DFT results

compound & space group & system & theory & result \\
\hline
HfTiO4 & P21 & +1% uniaxial strain along [100], other dimensions held & DFT-PBE & strain-induced change in total energy 0.881 meV/atom; uniaxial normal stress (compression negative) 3.049 GPa \\
monoclinic TiSiC$_2$ & Cm & (001)-plane biaxial strain: +0.8% & PET-OMat-S (machine-learned potential) & strain-induced change in total energy 1.498 meV/atom; average in-plane stress (σ$_{xx}$ + σ$_{yy}$)/2 (tensile > 0) 2.516 GPa \\
tetragonal ordered BaHf$_{0.5}$Zr$_{0.5}$O$_3$ & P4/mmm & (110)-plane biaxial strain: -1.6% & DFT-PBEsol & strain-induced change in total energy 8.403 meV/atom; average in-plane stress (σ$_{xx}$ + σ$_{yy}$)/2 (tensile > 0) -5.719 GPa \\
B20 cobalt monosilicide & P2$_1$3 & (001)-plane biaxial strain: +1% & DFT (r2SCAN) & strain-induced change in total energy 2.843 meV/atom; average in-plane stress (σ$_{xx}$ + σ$_{yy}$)/2 (tensile > 0) 4.377 GPa \\
LaYO3 & P3m1 & -1.5% uniaxial strain along [1-100] & MACE-MPA-0 (machine-learned potential) & strain-induced change in total energy -0.193 meV/atom; uniaxial normal stress (compression negative) 0.003 GPa \\
W4GeSi7 & Pm & +1.6% biaxial strain in the (001) plane & MACE-MPA-0 (machine-learned potential) & strain-induced change in total energy 13.24 meV/atom; average in-plane stress (σ$_{xx}$ + σ$_{yy}$)/2 (tensile > 0) 9.356 GPa \\
InGaAlN3 & P3m1 & +1.5% biaxial strain in the (0001) plane & DFT-PBE & strain-induced change in total energy 5.268 meV/atom; average in-plane stress (σ$_{xx}$ + σ$_{yy}$)/2 (tensile > 0) 4.644 GPa \\
Mo$_3$Se$_5$S & - & sheet, in-plane strain: +1.5%, biaxial & CHGNet 0.3.0+D3(BJ) (machine-learned potential) & strain-induced change in total energy 6.107 meV/atom; average in-plane stress σ$_{2D}$ (+ tensile, − compressive) 2.182 N/m \\
NbWO4 & Cmmm & +2.4% biaxial strain in the (001) plane, other dimensions held & PET-MAD-S 1.6 (machine-learned potential) & strain-induced change in total energy 25.17 meV/atom; average in-plane stress (σ$_{xx}$ + σ$_{yy}$)/2 (tensile > 0) 13.86 GPa \\
rhombohedral intermetallic Fe$_3$Co$_4$ & R$\bar{3}$m & [11$\bar{2}$0] axis strained by +2.4%, remaining dimensions unchanged & SevenNet-0 (machine-learned potential) & strain-induced change in total energy 5.813 meV/atom; uniaxial normal stress (compression negative) 6.950 GPa \\
cubic perovskite YRh$_3$B & - & (110)-plane biaxial strain: +1.5% & SevenNet-l3i5 (machine-learned potential) & strain-induced change in total energy 4.447 meV/atom; average in-plane stress (σ$_{xx}$ + σ$_{yy}$)/2 (tensile > 0) 3.188 GPa \\
rhombohedral ordered Ge$_{0.7}$Si$_{0.3}$ & R3m & (10$\bar{1}$0)-plane biaxial strain: +1.6% & DFT-PBE & strain-induced change in total energy 5.635 meV/atom; average in-plane stress (σ$_{xx}$ + σ$_{yy}$)/2 (tensile > 0) 2.408 GPa \\